Computed values

compound & space group & case & functional & remark & E$_{vac}$ − E$_{VBM}$ (semilocal DFT) [eV] & semilocal electron affinity χ = E$_{vac}$ − E$_{C}$ [eV] \\
\hline
PbGe$_{2}$O$_{6}$ & P$\bar{3}$1m & (10$\bar{1}$1) surface & r²SCAN+rVV10 & - & 8.24 & 7.54 \\
TiTeO$_{5}$ & P2$_{1}$/c & (110) surface & r²SCAN+rVV10 & about 0.7 eV less on a face of like energy & 9.20 & 6.70 \\
Na3BiO4 & P2/c & (10-1) surface, atoms: as cut & r²SCAN+rVV10 & - & 5.66 & 4.00 \\
CrSn$_{2}$O$_{4}$(PO$_{4}$)$_{2}$ & P$\bar{1}$ & (101) surface & r²SCAN+rVV10 & - & 9.04 & 6.61 \\